{"formula": "ordered Na0.5Li0.5Ta0.5Nb0.5O3", "sg": "R3, No. 146", "xc": "PBEsol", "hole eff. mass (directional harmonic avg.) [m_e]": 2.608, "enthalpy of mixing ΔH_mix from the R3 end members Li2TaNbO6 and Na2TaNbO6 [meV/atom]": 17.36}
{"formula": "WTeS", "sg": "C2/m, No. 12", "case": "sheet, 1L nanosheet", "xc": "rev-vdW-DF2", "hole eff. mass (directional harmonic avg.) [m_e]": 1.694}
{"formula": "PbMg5TeSSe4", "sg": "Cm, No. 8", "xc": "r2SCAN", "hole eff. mass (directional harmonic avg.) [m_e]": 0.901}
{"formula": "GaB2N2As", "sg": "Cm, No. 8", "xc": "PBE+D3(BJ)", "remark": "doubtful: the gap is so narrow that the bands may be inverted", "hole eff. mass (directional harmonic avg.) [m_e]": 0.322}
{"formula": "ordered Ba0.25Sr0.75SnO2", "sg": "P1, No. 1", "xc": "PBEsol", "remark": "doubtful", "hole eff. mass (directional harmonic avg.) [m_e]": 0.801}
{"formula": "NaCl-type BaO", "xc": "r2SCAN", "hole eff. mass (directional harmonic avg.) [m_e]": 1.056}
{"formula": "ordered In0.5Al0.5Sb0.25P0.25As0.5", "sg": "Pm, No. 6", "xc": "r2SCAN", "hole eff. mass (directional harmonic avg.) [m_e]": 0.352, "enthalpy of mixing ΔH_mix from the Pmn21 end members InAlPAs and InAlSbAs [meV/atom]": 16.21}
{"formula": "ScInAlGaO6", "sg": "Cm", "xc": "PBEsol", "remark": "doubtful", "hole eff. mass (directional harmonic avg.) [m_e]": 2.721}
{"formula": "ordered KAl0.5In0.5Te2", "sg": "I-42m, No. 121", "xc": "PBE+D3(BJ)", "hole eff. mass (directional harmonic avg.) [m_e]": 0.604, "modulus of rigidity (Hill average) [GPa]": 14.47, "Young's modulus E in the Hill approximation [GPa]": 35.70, "ω_max(Γ) of the simulation cell [1/cm]": 297.4, "enthalpy of mixing ΔH_mix from the I4/mcm end members KAlTe2 and KInTe2 [meV/atom]": 3.227, "Poisson's ratio (Voigt–Reuss–Hill average)": 0.233}
{"formula": "TlAgAl2F8", "sg": "I4/mmm, No. 139", "xc": "PBEsol", "hole eff. mass (directional harmonic avg.) [m_e]": 1.210, "ω_max(Γ) of the simulation cell [1/cm]": 684.6}
{"formula": "SrPbHf2Si6O18", "sg": "P312", "xc": "LDA", "hole eff. mass (directional harmonic avg.) [m_e]": 2.574}
{"formula": "ordered K2AgAs0.5P0.5", "sg": "Amm2, No. 38", "xc": "PBE", "hole eff. mass (directional harmonic avg.) [m_e]": 1.716, "modulus of rigidity (Hill average) [GPa]": 10.48, "Young's modulus E in the Hill approximation [GPa]": 26.95, "ω_max(Γ) of the simulation cell [1/cm]": 277.0, "enthalpy of mixing ΔH_mix from the Cmcm end members K2AgAs and K2AgP [meV/atom]": 0.833, "Poisson's ratio (Voigt–Reuss–Hill average)": 0.286}
{"formula": "2H-SnS2", "sg": "P-3m1", "xc": "PBE+D3(BJ)", "hole eff. mass (directional harmonic avg.) [m_e]": 0.669}
{"formula": "ordered Cd0.5Hg0.5Br2", "sg": "C2/m, No. 12", "case": "sheet, 1L nanosheet", "xc": "PBE+D3(BJ)", "remark": "doubtful", "hole eff. mass (directional harmonic avg.) [m_e]": 0.868}
{"formula": "zinc-blende BeSe", "xc": "PBE+D3(BJ)", "hole eff. mass (directional harmonic avg.) [m_e]": 0.357}
{"formula": "Cs2TeSe2", "sg": "Cmc21, No. 36", "xc": "revTPSS", "hole eff. mass (directional harmonic avg.) [m_e]": 1.713}
{"formula": "ordered Ga0.75Al0.25P", "sg": "Amm2, No. 38", "xc": "PBE", "hole eff. mass (directional harmonic avg.) [m_e]": 0.244}
{"formula": "YInZn2Si2N6", "sg": "P1, No. 1", "xc": "revPBE", "hole eff. mass (directional harmonic avg.) [m_e]": 1.432, "enthalpy of mixing ΔH_mix from the Cc end members YZnSiN3 and InZnSiN3 [meV/atom]": 1.099}
{"formula": "Ba2ZrSi2O8", "sg": "P4bm, No. 100", "xc": "LDA", "hole eff. mass (directional harmonic avg.) [m_e]": 2.616}
{"formula": "Mg2Cd3HgTe6", "sg": "C2", "xc": "PBEsol", "hole eff. mass (directional harmonic avg.) [m_e]": 0.202, "enthalpy of mixing ΔH_mix from the I-4m2 end members MgHg2Te3 and MgCd2Te3 [meV/atom]": 1.159}
{"formula": "SnGeBi4Te8", "sg": "C2/m", "xc": "PW91", "hole eff. mass (directional harmonic avg.) [m_e]": 0.084}
{"formula": "Pb2LaNbS3O3", "sg": "Pmm2, No. 25", "xc": "PBEsol", "hole eff. mass (directional harmonic avg.) [m_e]": 1.040}
{"formula": "ordered Mg0.6Hg0.4S0.4Te0.6", "sg": "Cm, No. 8", "xc": "r2SCAN", "hole eff. mass (directional harmonic avg.) [m_e]": 0.520}
{"formula": "InTe", "sg": "P-6m2, No. 187", "case": "sheet, layer count 2", "xc": "LDA", "hole eff. mass (directional harmonic avg.) [m_e]": 1.304}